We ran r2SCAN on HSE06 geometries on a vacancy–calcium defect pair ($\mathrm{V_{Al}}$–$\mathrm{Ca_{Al}}$) in sapphire (Al$_{2}$O$_{3}$) (charge -3, spin 1/2, about C1 symmetry, nucleus: Al with 6 O at 1.83 to 1.97 Å, part of the defect, 3.7 Å from the atom with the most spin) (remark: the isotropic part lacks core polarization) and found that its isotropic ²⁷Al hyperfine coupling a is -0.11 MHz and its axial ²⁷Al hyperfine coupling b (A∥ = a + 2b) is 0.31 MHz.
We ran DD-PBE0 on HSE06 geometries on a vacancy–silicon defect pair ($\mathrm{V_{Al}}$–$\mathrm{Si_{Al}}$) in wurtzite AlN (charge -1, spin 1/2, about C1 symmetry, nucleus: Al with 4 N at 1.87 to 1.90 Å, 1.87 Å from the atom with the most spin, the higher in isotropic coupling's size of 2 such) (remark: the isotropic part lacks core polarization) and found that its isotropic ²⁷Al hyperfine coupling a is -29.0 MHz and its axial ²⁷Al hyperfine coupling b (A∥ = a + 2b) is 1.06 MHz.